DFT-HSE06 run on Cd2Hg2ZnSe5 in I-4m2, (100) surface, 8.5 Å film finished: surface energy = 0.24 J/m2
MACE-MPA-0 (machine-learned potential) run on (010) ordered Ta0.5Nb0.5Co surface in No. 11, 5.9 Å film finished: surface energy = 2.25 J/m2
r²SCAN+rVV10 run on (001) MnSe2O5 surface in No. 15, 5.1 Å film (remark: doubtful: it includes the strain energy of another functional's geometry) finished: surface energy = 0.38 J/m2
DFT-HSE06 run on (001) TlNiO3 surface in No. 62, 5.2 Å film (remark: doubtful: it includes the strain energy of another functional's geometry) finished: surface energy = 0.78 J/m2
DFT-r2SCAN run on (001) NiCuAl surface in No. 63, 3.8 Å film finished: surface energy = 2.04 J/m2
GAM run on (001) AgSn2Bi surface in No. 63, 8.5 Å film (remark: doubtful: it includes the strain energy of another functional's geometry) finished: surface energy = 0.36 J/m2
DFT-r2SCAN run on (100) NbRu3 surface in No. 139, 7.7 Å film finished: surface energy = 2.87 J/m2
DFT-HSE06 run on (11-20) PtPd surface in No. 187, 6.8 Å film (remark: doubtful: it includes the strain energy of another functional's geometry) finished: surface energy = 1.68 J/m2
DFT-PBEsol run on (010) Au6Ag2Ge surface in No. 65, 7.0 Å film finished: surface energy = 1.07 J/m2
DFT-HSE06 run on (11-20) CaAgF3 surface in No. 161, 11.9 Å film finished: surface energy = 0.45 J/m2
mBEEF run on (11-20) InGa3P3Sb surface in No. 156, 6.0 Å film (remark: doubtful: it includes the strain energy of another functional's geometry) finished: surface energy = 0.56 J/m2
DFT-r2SCAN run on (001) LaPd4Ge2 surface in No. 136, 3.9 Å film finished: surface energy = 1.34 J/m2
DFT-PBEsol run on (110) TiCo2Si surface in No. 225, 8.0 Å film finished: surface energy = 2.11 J/m2
MEAM (force field) run on (11-20) NiAl5 surface in No. 164, 8.4 Å film finished: surface energy = 1.06 J/m2
DFT-PBEsol run on (010) Zr2TiN surface in No. 71, 8.1 Å film finished: surface energy = 1.98 J/m2
HISS run on (110) ordered CoGa0.75Al0.25 surface in No. 123, 8.0 Å film (remark: doubtful: it includes the strain energy of another functional's geometry) finished: surface energy = 2.07 J/m2
r²SCAN+D3(BJ)-ATM run on (010) InGa3PAs3 surface in No. 1, 8.1 Å film finished: surface energy = 0.76 J/m2
DFT-PBEsol run on Nb7Fe6 in R-3m, (10-11) surface, 8.4 Å film finished: surface energy = 3.08 J/m2
DFT-PBEsol run on (001) Ag2In surface in No. 63, 7.2 Å film finished: surface energy = 0.75 J/m2
DFT-r2SCAN run on (110) Ta5Mn4Fe surface in No. 123, 6.4 Å film (remark: doubtful) finished: surface energy = 2.87 J/m2
DFT-PBEsol run on HfSb2 in I4/mcm, (101) surface, 6.8 Å film finished: surface energy = 0.92 J/m2
DFT-PBEsol run on (100) MnFe3 surface in No. 139, 6.9 Å film (remark: doubtful) finished: surface energy = 3.59 J/m2
DFT-r2SCAN run on (10-10) Sc6ZnTe2 surface in No. 189, 6.7 Å film finished: surface energy = 0.92 J/m2
DFT-PBEsol run on (010) TiCo surface in No. 62, 10.2 Å film (remark: doubtful: this method may have relaxed the cell to another structure than the given one) finished: surface energy = 2.57 J/m2
r²SCAN+SOC run on RbSnCl2I in P-1, (110) surface, 9.2 Å film (remark: doubtful: it includes the strain energy of another functional's geometry) finished: surface energy = 0.09 J/m2
DFT-r2SCAN run on (001) Cu2ZrSSeTe surface in No. 12, 14.0 Å film finished: surface energy = 0.39 J/m2
DFT-r2SCAN run on (001) Ni2AuGa surface in No. 51, 12.3 Å film finished: surface energy = 1.57 J/m2
SevenNet-0 (machine-learned potential) run on TiNb2 in Cmcm, (001) surface, 7.1 Å film finished: surface energy = 2.12 J/m2
PET-MAD-S 1.6 (machine-learned potential) run on (10-10) Zr2Ga surface in No. 194, 12.5 Å film finished: surface energy = 2.03 J/m2
rev-vdW-DF2 run on (010) NbW3Mo surface in No. 42, 9.0 Å film (remark: doubtful: it includes the strain energy of another functional's geometry) finished: surface energy = 3.36 J/m2
DFT-r2SCAN run on (110) Au2Ag7Ga2 surface in No. 12, 9.3 Å film (remark: doubtful: it includes the strain energy of another functional's geometry) finished: surface energy = 0.86 J/m2
PET-OMAD-S (machine-learned potential) run on (010) MoRuGe4 surface in No. 11, 5.2 Å film finished: surface energy = 1.60 J/m2